## the hcp Os(0001) / fcc Ir(111) junction, listed from the bottom up, strained by up to 0.4%, close-packed rows parallel
DFT-PBEsol results
remark: the same calculation in r2SCAN missed its lab check; an idealized interface
Wad of the Os/Ir interface with Os below: 6.19 J/m²

## the bcc Mo(110) / D022 Al3V(112) junction, listed from the bottom up, matched at 11:3 surface cells, strained by up to 0.7%, each crystal's close-packed rows turned from the last one's by 18°
RPBE results
remark: the same calculation in r2SCAN missed its lab check; an idealized interface
Wa for Al₃V over Mo: 3.22 J/m²

## the coincidence interface of C54 TiSi2(001) with Ti-terminated TiN(111), matched at 7:19 surface cells, rotated by 4.2°, TiN strained by -3.1% and -3.6%, with a the shortest axis and c the longest
DFT-r2SCAN results
remark: this method missed its lab check; an idealized interface; the partner is strained, as a thick film wouldn't be; the interface was relaxed in a higher electronic state
Wad: 3.96 J/m²

## coincidence interface of Mo(110) with O-terminated α-quartz SiO2(0001), matched at 17:6 surface cells, rotated by 4.7°, SiO2 strained by -0.9% and -4.3%
DFT-r2SCAN results
remark: this method missed its lab check; an idealized interface; the partner is strained, as a thick film wouldn't be; the partner has distorted; the bare oxygen-rich face may have a lower form
Wad: 6.02 J/m²
work of separation with each face keeping its interfacial atoms: 6.05 J/m²

## Rh(111) under a methylated silica monolayer that faces it with 2 methyl groups and 2 hydroxyl groups per Si8O12 cell, a model of a low-k dielectric
rev-vdW-DF2 results
remark: not checked against measurements; an idealized interface
Wad: 0.217 J/m²

## hcp Ru(0001) interlayer of 2 atomic planes between fcc Rh(111) leads, listed from the bottom up, strained by up to 0.4%, close-packed rows parallel, the two leads aligned
DFT-r2SCAN results
remark: this method missed its lab check; an idealized interface; it has moments that may be an artifact
interfacial adhesion energy between the Ru and the upper Rh: 5.13 J/m²

## Cu(111)–Ir(111) junction of two fcc metals, the lowest in energy of 3 small samples, listed from the bottom up, matched at 13:12 surface cells, strained by up to 1.7%, each crystal's close-packed rows turned from the last one's by 16°, with about 50% of the atoms exchanged at random between the two interfacial planes
RPBE results
remark: the same calculation in r2SCAN missed its lab check; the mixing is imposed, and needn't be stable
work of adhesion (WoA) at the bottom Cu/top Ir interface, incl. demixing energy: 2.27 J/m²

## C54 TiSi2(001) / 7 atomic planes of Ta-terminated rock-salt TaN(111) / C54 TiSi2(001) junction, listed from the bottom up, matched at 3:7:3 surface cells, strained by up to 0.4%, each crystal's close-packed rows turned from the last one's by 18° then 18°, with a the shortest axis and c the longest
DFT-r2SCAN results
remark: this method missed its lab check; an idealized interface; it has moments that may be an artifact; a lower structure may exist
Wad between TaN and the overlying TiSi₂: 4.38 J/m²

## coincidence interface of Si-terminated CoSi2(111) with N-terminated wurtzite AlN(000-1), matched at 9:13 surface cells, rotated by 13.9°, AlN strained by 0.7% and 0.7%
DFT-r2SCAN results
remark: this method missed its lab check; an idealized interface; depends a little on the partner's thickness
Wad: 3.28 J/m²

## the hcp Os(0001) / bcc W(110) junction, listed from the bottom up, matched at 15:14 surface cells, strained by up to 1%, each crystal's close-packed rows turned from the last one's by 11°
RPBE results
remark: the same calculation in r2SCAN missed its lab check; an idealized interface
Wad of the Os/W interface with Os below: 4.84 J/m²

## bcc Mo(110)/B20 PtAl(001) interface, listed from the bottom up, matched at 20:6 surface cells, strained by up to 1%, each crystal's close-packed rows turned from the last one's by 6°
RPBE results
remark: the same calculation in r2SCAN missed its lab check; an idealized interface
Wa for PtAl over Mo: 2.47 J/m²

## hcp Ru(0001) / Si-terminated fluorite CoSi2(111) junction, listed from the bottom up, matched at 16:9 surface cells, strained by up to 2.1%, close-packed rows parallel
RPBE results
remark: the same calculation in r2SCAN missed its lab check; an idealized interface
Wa for CoSi₂ over Ru: 3.26 J/m²

## hcp Ti(0001) interlayer of 7 atomic planes between fcc Ir(111) leads, listed from the bottom up, matched at 16:13:16 surface cells, strained by up to 1.8%, each crystal's close-packed rows turned from the last one's by 14° then 14°, the two leads twinned
DFT-r2SCAN results
remark: this method missed its lab check; an idealized interface
interfacial adhesion energy between the Ti and the upper Ir: 5.65 J/m²

## the C11b MoSi2(110) / 4 atomic planes of hcp Ru(0001) / C11b MoSi2(110) junction, listed from the bottom up, matched at 1:3:1 surface cells, strained by up to 2.4%, close-packed rows parallel
DFT-PBEsol results
remark: the same calculation in r2SCAN missed its lab check; an idealized interface
interfacial work of adhesion between Ru and the overlying MoSi₂: 4.87 J/m²

## the fcc Cu(111) / 2 atomic planes of hcp Ru(0001) / fcc Cu(111) junction, listed from the bottom up, matched at 13:12:13 surface cells, strained by up to 1.8%, each crystal's close-packed rows turned from the last one's by 16° then 16°, the two leads aligned
DFT-PBEsol results
remark: the same calculation in r2SCAN missed its lab check; an idealized interface
interfacial adhesion energy between the Ru and the upper Cu: 3.57 J/m²

## hcp Ti(0001) interlayer of 4 atomic planes between fcc Cu(111) leads, listed from the bottom up, matched at 4:3:4 surface cells, strained by up to 0.4%, each crystal's close-packed rows turned from the last one's by 30° then 30°, the two leads twinned
DFT-r2SCAN results
remark: this method missed its lab check; an idealized interface
interfacial adhesion energy between the Ti and the upper Cu: 3.36 J/m²